Calculated properties

crystal; space group; theory; remark; hole effective mass (harmonic mean over directions) [m₀]
Ge₂H₁₂B₂N₂; P2₁/c; rVV10; doubtful; 1.567